DFT results

In4SeS3, two-dimensional crystal by PBEsol (remark: doubtful) -> ionization potential 6.24 eV
PbClI in P4/nmm, (100) surface, 7.1 Å film by HISS+SOC -> ionization potential 7.00 eV
Tl2SeI4 in I4/mmm, (101) surface, 11.7 Å film by r2SCAN+SOC -> ionization potential 5.43 eV
Zn3MgSe3Te in R3m, (11-20) surface, 6.2 Å film by r²SCAN -> ionization potential 5.84 eV